Computed values

Crystal & Symmetry & Case & Theory & d(F–Be) at the defect [angstrom] \\
\hline
wurtzite GaN & P63mc & Be on Ga's site next to F on N's site, charge -1, C1 but nearly Cs symmetry & RPBE at r2SCAN's lattice & 1.625 \\